Calculated properties

AlN, Ca-Sc pair (Ca<sub>Al</sub>–Sc<sub>Al</sub>), charge +1, spin 1, about Cs symmetry, nucleus: N with 4 Al at 1.86 to 1.91 Å, 2.79 Å from the atom with the most spin, mean of 2 alike / HSE / principal ¹⁴N hyperfine value (smallest in size) 0.41 MHz / principal ¹⁴N hyperfine value (middle in size) 0.41 MHz / principal ¹⁴N hyperfine value (largest in size) 5.71 MHz / core-polarization part of the isotropic ¹⁴N hyperfine coupling -1.66 MHz